Computed values

Formula & Space group & Method & Absorptive part of the interband relative permittivity at 3 eV & Absorptive part of the interband relative permittivity at 5 eV \\
\hline
Al1 Ga3 Y2 Zn4 & P-4m2 & r2SCAN & 19 & 7.7 \\